Calculated properties

According to GGA-PBEsol, the band of the bend of SiH bonded to three Si (2 modes per cell) at the reacting site before the step Br* + H* → HBr(g) (at the two atoms of one dimer (Si-Br and Si-H)) on otherwise clean Si(001)-2×1 (2.4 nm² cell) (remark: not checked against measurements; rough, from few k-points) has an IR intensity per cell summed over both in-plane directions of 790 km/mol.
At the HSE06-D3(BJ) level, the band of the Hf-Cl stretch of Cl bonded to Hf (2 modes per cell) at the reacting site after the step O-H* + HfCl4 → O-HfCl3* + HCl on AlN(10-10) fully covered with Al–OH and N–H groups (one adsorbate per top-layer Al or N) (0.9 nm² cell) (remark: not checked against measurements; this method's intensities are noisy here, and weak ones by twofold or more; the product may have lower forms; less sure, as it couples to atoms that were held) shows an IR intensity per cell from the dynamic dipole normal to the surface of 31 km/mol.
According to GGA-PBEsol, the band of the Mo-O stretch of O bonded to Cu and Mo (one mode per cell) at the reacting site after the step MoO2Cl2 → MoO2Cl* + Cl* on Cu(100) with no preadsorbed species (1.0 nm² cell) (remark: not checked against measurements; the product may have lower forms) has an IR intensity per cell from the dynamic dipole normal to the surface of 3.5 km/mol.
According to GGA-PBEsol, the band of the Si-O stretch of O bonded to Al and Si (mixed with the bend of OH bonded to Al and Si; one mode per cell) at the reacting site after the step O-SiMe3* + AlMe2(OiPr) → O-AlMe(OiPr)* + SiMe4 (earlier: SiMe3(NMe2) binds at O-H and loses NMe2 as HNMe2) on α-cristobalite SiO2(101) with 4.9 single silanols per nm² (1.6 nm² cell) (remark: not checked against measurements; the product may have lower forms; rough, from few k-points) has an IR intensity per cell summed over both in-plane directions of 290 km/mol.
According to GGA-PBEsol, the band of the wag of NH2 bonded to Si (one mode per cell) at the reacting site before the step N-H* + N-Hf(NH2)3* → (N)2Hf(NH2)2* + NH3 (earlier: HfCl4 binds at N-H and loses Cl as HCl, then NH3 replaces the grafted group's Cl with NH2, releasing HCl (three times)) on β-Si3N4(0001) with NH2 and NH coverages of 6.0 and 6.0 nm⁻² (1.5 nm² cell) (remark: not checked against measurements; less sure, as it couples to atoms that were held) has an IR intensity per cell from the dynamic dipole normal to the surface of 2.7 km/mol.
According to GGA-PBEsol, the band of the antisymmetric Si-F stretch of F bonded to Mo and Si (one mode per cell) at the reacting site before the step F* + SiF3* → SiF4 (earlier: SiF4 dissociates at its bond to F) on Mo(110) with no preadsorbed species (1.1 nm² cell) (remark: not checked against measurements) has an IR intensity per cell from the dynamic dipole normal to the surface of 3.4 km/mol.
According to GGA-PBEsol, the band of the W-O stretch of O bonded to Mo and three W (mixed with the Mo-O stretch of O bonded to Mo and three W; the 2nd highest in wavenumber of 3 such; 2 modes per cell) at the reacting site after the step MoO2Cl* → MoO2* + Cl* (earlier: MoO2Cl2 dissociates at its bond to Cl) on bare W(110) (1.1 nm² cell) (remark: not checked against measurements; other bonds also changed, which the equation doesn't show; the product may have lower forms) has an IR intensity per cell from the dynamic dipole normal to the surface of 0.7 km/mol.
At the GGA-PBEsol level, the band of the rock of CH3 bonded to Si (the highest in wavenumber of 3 such; 2 modes per cell) at the reacting site before the step O-H* + O-SiMe2(NMe2)* → (O)2SiMe2* + HNMe2 (earlier: SiMe2(NMe2)2 binds at O-H and loses NMe2 as HNMe2) on amorphous InGaZnO4 with 6.9 OH per nm² (1.2 nm² cell) (remark: not checked against measurements; one small patch, and a learned potential made the glass; rough, from few k-points) shows an IR intensity per cell summed over both in-plane directions of 240 km/mol.
According to GGA-PBEsol, the band of the Ge-H stretch of GeH bonded to three Ge (one mode per cell) at the reacting site before the step Ge-H* + Hf(NEtMe)4 → Ge-NEtMe* + HfH(NEtMe)3 on dimerized Ge(100) slab (2×1 reconstruction, one terminal H per dimer atom) (1.3 nm² cell) (remark: not checked against measurements) has an IR intensity per cell from the dynamic dipole normal to the surface of 22 km/mol.
According to GGA-PBEsol, the band of the antisymmetric Al-O stretch of O bonded to three Al and Hf (mixed with the Al-O stretch of O bonded to three Al and Hf; Hf-O stretch of O bonded to three Al and Hf; the lower in wavenumber of 2 such; one mode per cell) at the reacting site before the step HfCl3* → HfCl2* + Cl* (earlier: HfCl4 dissociates at its bond to Cl) on bare α-Al2O3(0001) (1.4 nm² cell) (remark: not checked against measurements; other bonds also changed, which the equation doesn't show; rough, from few k-points) has an IR intensity per cell summed over both in-plane directions of 220 km/mol.
At the GGA-PBEsol level, the band of the rock of CH3 bonded to C (mixed with the wag of CH2 bonded to C and Zn; the 2nd highest in wavenumber of 3 such; one mode per cell) at the reacting site before the step ZnEt* → Zn* + Et* (earlier: ZnEt2 dissociates at its bond to Et) on Ir(111) with no preadsorbed species (1.0 nm² cell) (remark: not checked against measurements) shows an IR intensity per cell from the dynamic dipole normal to the surface of 42 km/mol.
At the GGA-PBEsol level, the band of the wag of CH2 bonded to two C (mixed with the bend of CH bonded to two C and Ru; C-C stretch of CH bonded to two C and Ru; one mode per cell) at the reacting site after the step O-H* + Ru(EtCp)(dmpd) → O-Ru(EtCp)* + Hdmpd (dmpd = 2,4-dimethylpentadienyl) on hydroxylated monoclinic HfO2(-111) slab carrying 2.3 bridging and 2.3 terminal OH groups per square nanometer (1.3 nm² cell) (remark: not checked against measurements; the product may have lower forms) shows an IR intensity per cell from the dynamic dipole normal to the surface of 3.8 km/mol.
At the r2SCAN+rVV10 level, the band of the S-H stretch of SH bonded to Zn (mixed with the free S-H stretch of hydrogen-bonded SH2 bonded to Zn; one mode per cell) on cubic (zinc-blende) ZnS(110) with H2S adsorbed two-thirds molecularly and one-third dissociatively as SH and H, at one molecule per surface Zn site (1.2 nm² cell) (remark: not checked against measurements) shows an IR intensity per cell from the dynamic dipole normal to the surface of 0.1 km/mol.
At the r2SCAN+rVV10 level, the band of the rock of CH3 bonded to Si (mixed with the antisymmetric Si-C stretch of CH3 bonded to Si; the 2nd highest in wavenumber of 3 such; one mode per cell) at the reacting site after the step SiMe3Cl → SiMe3* + Cl* on bare TiN(100) (1.2 nm² cell) (remark: not checked against measurements; the product may have lower forms) shows an IR intensity per cell from the dynamic dipole normal to the surface of 2.7 km/mol.
At the GGA-PBEsol level, the band of the C-O stretch of O bonded to C and Rh (one mode per cell) at the reacting site after the step CoCp(CO)2 → Co(C5H5)(CO)* + CO* on bare Rh(111) (1.0 nm² cell) (remark: not checked against measurements; the product may have lower forms) shows an IR intensity per cell from the dynamic dipole normal to the surface of 13 km/mol.
According to rev-vdW-DF2, the band of the Hf-Cl stretch of Cl bonded to Hf (one mode per cell) at the reacting site after the step O-H* + HfCl4 → O-HfCl3* + HCl on hydroxylated wurtzite ZnO(0001) (5.6 bridging OH/nm²) (1.1 nm² cell) (remark: not checked against measurements; the slab has an unscreened polarization field; the product may have lower forms) has an IR intensity per cell from the dynamic dipole normal to the surface of 37 km/mol.
At the GGA-PBEsol level, the band of the rock of CH2 bonded to C and Ru (mixed with the skeletal bend at CH bonded to two C, Pt and Ru; Ru-C stretch of CH bonded to two C, Pt and Ru; the lower in wavenumber of 2 such; one mode per cell) at the reacting site after the step Pt(MeCp)Me3 → C9H15Pt* + H* (Pt(MeCp)Me3 dissociates at a C-H bond of the ring's methyl) on Ru(0001) with no preadsorbed species (1.0 nm² cell) (remark: not checked against measurements; the product may have lower forms) shows an IR intensity per cell from the dynamic dipole normal to the surface of 0.0 km/mol.
At the r2SCAN+rVV10 level, the band of the O-H stretch of hydrogen-bonded OH bonded to two Zr (one mode per cell) at the reacting site before the step O-H* + O-HfCl3* → (O)2HfCl2* + HCl (earlier: HfCl4 binds at O-H and loses Cl as HCl) on hydroxylated (-111) surface of monoclinic ZrO2 with 4.5 bridging OH groups per nm² (1.3 nm² cell) (remark: not checked against measurements) shows an IR intensity per cell from the dynamic dipole normal to the surface of 52 km/mol.